When MoW2Ta3 (space group Cmm2) is calculated with DFT-r2SCAN, the electron-phonon coupling constant λ is 0.446 and the electrons' mean free path at 300 K is 8.789 nm. We ran DFT-r2SCAN on CaMg3Se4 (space group Cm) and found that its shortest distance from Mg to its first shell of neighbours is 2.540 Å and its longest distance from Mg to its first shell of neighbours is 2.659 Å. When Ga2InAs2Sb (space group Cm) is calculated with DFT-r2SCAN, the mean distance from Ga to its 4 nearest neighbours is 2.554 Å. When BiIn2Ni4Ti4Sb (space group I-4) (-0.5% biaxial strain in the (001) plane) is calculated with CHGNet 0.3.0 (machine-learned potential) (remark: without LO-TO splitting), the top optical phonon is 228 cm-1. When VWO2 (space group R-3m) is calculated with DFT-r2SCAN, the volume is 11 Å³/atom. We ran DD-RSH-CAM on Zn5HgSe2Te4 (space group P3m1) and found that its theoretical smallest direct gap is 1.509 eV. We ran PET-OMAD-S (machine-learned potential) on BiCuAg (space group I4mm) and found that its elastic constant C44 is 16.92 GPa, its Poisson's ratio (Hill average) is 0.416, its longitudinal speed of sound in a polycrystal is 3.073 km/s, its transverse speed of sound in a polycrystal is 1.167 km/s and its elastic Debye temperature is 147.3 K. We ran DFT-r2SCAN on CdZn3O4 (space group P-4m2) (-0.5% uniaxial strain along [001]) and found that its energy relative to the unstrained cell is 0.047 meV/atom and its uniaxial stress, positive in tension is -0.235 GPa. We ran DFT-HSE06 on ordered BaAl1.5Ga0.5O4 (space group P1) and found that its hole mass (harmonic mean over directions) is 1.732 m_e, its shear modulus (Hill average) is 40.35 GPa, its Young's modulus (Hill average) is 104.6 GPa, its highest zone-centre vibration of the computed cell is 923.3 cm⁻¹, its energy of mixing from BaAl2O4 and BaGa2O4 in the Ama2 structure is 2.526 meV/atom and its Poisson's ratio (Hill average) is 0.296. We ran HISS on Al4AsTe3 (space group I4/mmm) and found that its lowest optical phonon at the zone centre (negative if imaginary) is -79.74 cm⁻¹. We ran DFT (LDA) on Zn2RuLa3 (space group P4/mmm) and found that its density of states within about 0.2 eV of the Fermi level is 1.133 states/eV per atom. We ran SCAN on Ga2Al2N2AsSb (space group Pmm2) (remark: doubtful: it includes the strain energy of another functional's geometry) and found that its energy of mixing from Al4N2AsSb and Ga4N2AsSb in the Pmm2 structure is -63.67 meV/atom.